MACE-MPA-0 (machine-learned potential) predicts that Hf2TiC2N [I4mm] (-4.5% uniaxial deformation along [110]) has an atomic volume of 11.2 Å³/atom.
r²SCAN predicts that ordered PdGe0.25Si0.75 [Pm] (biaxially strained by -3% in the (010) plane) has an a-axis length of 5.453 Å, a b of 3.630 Å, a cell length c of 5.988 Å, a crystal density of 8.163 g/cm^3, an average nearest-neighbour interatomic distance of 2.424 Å and a shortest Pd–neighbor distance in the first coordination shell of 2.405 Å.